Calculated properties

Task: estimate the r2SCAN result for Ga4SiO8 [#12].
Answer: volumetric mass density 5.32 g/cm³, decomposition energy ΔEd (compound minus competing phases) 65 meV atom⁻¹ and cohesive energy (E_coh) 5.22 eV/atom

Q: What does r2SCAN give for Zn2ZrO4 [P4322]?
A: The volumetric mass density is 5.74 g/cm³, the decomposition energy ΔEd (compound minus competing phases) is 92 meV atom⁻¹ and the cohesive energy (E_coh) is 5.30 eV/atom.

Q: What does r2SCAN+rVV10 give for MgBe2Te3 [Cc]?
A: The volumetric mass density is 4.57 g/cm³, the decomposition energy ΔEd (compound minus competing phases) is 45 meV atom⁻¹ and the cohesive energy (E_coh) is 3.46 eV/atom.

Q: What does r2SCAN give for CaAl2Se2S2 [Cccm]?
A: The volumetric mass density is 3.16 g/cm³, the decomposition energy ΔEd (compound minus competing phases) is 15 meV atom⁻¹ and the cohesive energy (E_coh) is 4.40 eV/atom.